compound & case & theory & remark & result \\
\hline
dissociation of adsorbed SiI$_{2}$N(C(CH$_{3}$)(NCH(CH$_{3}$)$_{2}$))(CH(CH$_{3}$)$_{2}$) into adsorbed iPr-amd and adsorbed SiI$_{2}$ on Ni/Si-terminated NiSi(111) & iPr-amd: N,N'-diisopropylacetamidinate & optB88-vdW//rev-vdW-DF2 & the same calculation in rev-vdW-DF2 missed its lab check; close to its periodic image, so may depend on the cell's size; further bonds break past the saddle & forward barrier E$_{a}$,fwd, referenced to the adsorbed reactant 0.85 eV \\
reaction Cu(iPr-amd)* → Cu(CH3CH(CH2)NC(CH3)NCH(CH3)CH3)* + H* on Al-terminated θ-CuAl2(001) & iPr-amd: N,N'-diisopropylacetamidinate & rev-vdW-DF2 & this method missed its lab check & forward barrier E$_{a}$,fwd, referenced to the adsorbed reactant 1.45 eV; transition-state energy relative to the gas-phase reactant -2.87 eV \\
reaction Mo((CH3)3CN)(N(CH3)2)2* → Mo((CH3)3CN)(N(CH3)2)* + N(CH3)2* on Mo(110) & - & r2SCAN+rVV10//rev-vdW-DF2 & the same calculation in rev-vdW-DF2 missed its lab check & forward barrier E$_{a}$,fwd, referenced to the adsorbed reactant 0.60 eV \\
(CH$_{3}$)$_{3}$CNH$_{2}$* → (CH$_{3}$)$_{3}$CNH* + H* on the Mo/N-terminated β-Mo$_{2}$N(001) surface & - & r2SCAN+rVV10//rev-vdW-DF2 & the same calculation in rev-vdW-DF2 missed its lab check & forward barrier E$_{a}$,fwd, referenced to the adsorbed reactant 1.08 eV; transition-state energy relative to the gas-phase reactant -0.67 eV \\
SiF$_{2}$I* dissociation to SiFI* + F* over the hexagonal MoSi$_{2}$(10$\bar{1}$1) surface with Si termination & - & rev-vdW-DF2 & this method missed its lab check & forward barrier E$_{a}$,fwd, referenced to the adsorbed reactant 0.26 eV \\
the reaction Ir(MeCp)(chd)* → Ir(cyclo[CH2CHCHCHCHCH])(MeCp)* + H* on Ir(111) precovered with 5.0 O per nm² & 1.61 nm² cell, chd: 1,3-cyclohexadiene & optB88-vdW//rev-vdW-DF2 & the same calculation in rev-vdW-DF2 missed its lab check on clean surfaces' barriers & forward barrier E$_{a}$,fwd, referenced to the adsorbed reactant 0.38 eV; TS energy shift, covered minus clean surface, gas-referenced -0.36 eV \\
CH$_{2}$* → CH* + H* on Co(0001) & - & rev-vdW-DF2 & this method missed its lab check & forward barrier E$_{a}$,fwd, referenced to the adsorbed reactant 0.19 eV \\
reaction Al(Me-amd)Cl* → AlCl* + Me-amd* on Al-terminated RuAl(100) & Me-amd: N,N'-dimethylacetamidinate & RPBE//rev-vdW-DF2 & - & forward barrier E$_{a}$,fwd, referenced to the adsorbed reactant 0.31 eV \\
scission of IrCl(CO)$_{2}$* into Ir(CO)$_{2}$* and Cl* on the (011) face of IrSi terminated by Si (axes b < a < c) & - & RPBE//rev-vdW-DF2 & - & forward barrier E$_{a}$,fwd, referenced to the adsorbed reactant 0.73 eV \\
Sc(CH$_{3}$C(CH$_{2}$)CH$_{3}$)I2* → ScI$_{2}$* + CH$_{3}$C(CH$_{2}$)CH$_{3}$* on the Al/Sc-terminated Al$_{3}$Sc(111) surface & - & optB88-vdW//rev-vdW-DF2 & the same calculation in rev-vdW-DF2 missed its lab check & forward barrier E$_{a}$,fwd, referenced to the adsorbed reactant 0.76 eV \\
ring opening of adsorbed cyclo[CCCH$_{2}$CH$_{2}$CCCHCH] to CCH$_{2}$CH$_{2}$CCCHCHC* on Ru(0001) & - & rev-vdW-DF2 & this method missed its lab check & forward barrier E$_{a}$,fwd, referenced to the adsorbed reactant 0.52 eV \\
reaction Al(CH3CH(CH2)CH3)(N(CH3)2)* → Al(CH3CH(CH2)CH3)* + N(CH3)2* on Al-terminated Al3Ti(110) & - & RPBE//rev-vdW-DF2 & - & forward barrier E$_{a}$,fwd, referenced to the adsorbed reactant 0.80 eV \\